DFT results

According to r²SCAN+rVV10, a slab model of the cubic HfO2 (111) surface (Fm-3m, free-standing, 5 cation layers) (at +1.5% biaxial strain, bare, held to its symmetry) (remark: not checked against measurements; keeps its phase only while its symmetry is held) has an E_surf (mean of both faces, relative to the equally strained crystal) of 1.48 J/m^2, an energy relative to the unstrained bulk monoclinic (P21/c) phase of 637.3 meV per cation, a ΔE above the lowest-energy configuration found for the same film of 82 meV per cation and a magnitude of the vacuum-level step across the film of 0.00 eV.
According to LDA on r²SCAN+rVV10 geometries, a polar o-phase (Pca21) Hf0.5Zr0.5O2 (001) film with 12 layers of metal ions and vacuum on both sides (polar axis: c, ordering: alternate Hf/Zr planes, positive face: F⁻ added, negative face: O → F, count on each face: 1 per 26 Å² cell) (remark: not checked against measurements) has an E_surf (mean of both faces, relative to the crystal and free HF and H2O at 0 K) of 1.18 J/m^2, an E_rel w.r.t. bulk monoclinic P21/c, HF(g) and H2O(g) at 0 K of 205.7 meV per cation, an E(parent bulk) − E(monoclinic P21/c bulk) of 43.9 meV per cation and a difference in vacuum energy level, positively poled face minus negatively poled face of -0.53 eV.
At the PBEsol on r²SCAN+rVV10 geometries level, a free-standing (100) film of 8 cation layers cut from polar orthorhombic (Pca21) ZrO2 (polar axis c, bare) (remark: not checked against measurements) shows an E_surf (mean of both faces) of 1.46 J/m^2, a total energy relative to the bulk m-phase (P21/c) of 346.1 meV per cation, an E(parent bulk) − E(monoclinic P21/c bulk) of 52.3 meV per cation and a magnitude of the vacuum-level step across the film of 0.00 eV.
According to PBEsol on r²SCAN+rVV10 geometries, an unsupported (112) thin film of I41/amd anatase TiO2 with a thickness of 6 metal-atom layers (with 1 adsorbed NH3 per face in a 29 Å² surface unit cell) (remark: not checked against measurements) has an E_surf (mean of both faces, relative to the crystal and free NH3 at 0 K) of 0.19 J/m^2 and an E_ads per NH3 on the clean slab (negative if exothermic) of -1.258 eV.